First-principles data

Crystal, Case, Method, Remark, Defect-induced initial-state Si 2p binding-energy shift averaged over 3 atoms 3.7 Å from the defect center [eV], Defect-induced initial-state O 1s binding-energy shift averaged over 2 atoms 3.8 Å from the defect center [eV], Change in initial-state Si 2p binding energy caused by the defect at one atom 3.8 Å from its centre [eV], Defect-induced initial-state Si 2p binding-energy shift averaged over 2 atoms 3.9 Å from the defect center [eV], Change in initial-state O 1s binding energy caused by the defect at one atom 4.1 Å from its centre [eV]
SiO2/Si(110) (model 2), "Si dangling bond (backed by three Si, a centre of the Pb family) (charge 0; spin moment 1 μB; 2.2 Å into the Si from the interface; nearest its centre are Si at 0.0 Å, Si at 2.3 Å and Si at 2.3 Å) in a stack", PBEsol on HSE06 geometries, atoms' shifts narrowly missed their lab check; one small model of the interface, -0.01, -0.01, 0.00, 0.00, -0.01